Calculated properties

Compound  Case  Method  Mean screening shift of Pd 3d5/2 [eV]
half-Heusler YPdBi  element: Pd  r²SCAN  1.06